Simulation summary

At the SCAN level, hexagonal HfSiC2 (P63mc) shows a hole mass (harmonic mean over directions) of 1.223 m_e. According to LAK, orthorhombic K4Cl3Br (Pmmm) (biaxial ε∥ = +2.4%, (010) plane) has a hole mass (harmonic mean over directions) of 1.066 m_e.